Simulation summary

We ran r²SCAN+rVV10 on rescaled PBEsol geometries on the step edge parallel to [1̄21̄0] between (101̄0) terraces of cobalt (Co) [P6₃/mmc] (monolayer-high step on the unreconstructed (404̄1) vicinal surface, 15.8 Å wide terraces with closely spaced top two planes, PBEsol minimum-energy edge termination with 8-fold coordinated Co as its least coordinated atom) (remark: such dipoles came out smaller than the few measured ones) and found that its step dipole moment per repeat unit (positive when it reduces the work function) is -0.014 D.